Calculated properties

Compound	Symmetry	Theory	Net magnetic moment [μB per atom]
Zr2TaC3	C2/m, #12	r2SCAN meta-GGA	0.00
Li4Sn3	Immm, #71	r2SCAN meta-GGA	0.00
NaBiTe2	I4_1/amd, #141	r²SCAN+rVV10	0.00
barium metaniobate	Pbam, #55	HSE06 hybrid DFT	0.00